First-principles data

PbZn2GeO6 (R3) by r2SCAN → density 7.66 g/cm³, energy above competing phases 67 meV/atom, cohesive energy 4.09 eV/atom
Hf₂N₁₀NaSc₇ (R3m, No. 160) by LDA → density 6.16 g/cm³, energy above competing phases 40 meV/atom, states at Fermi level 0.03 per eV per atom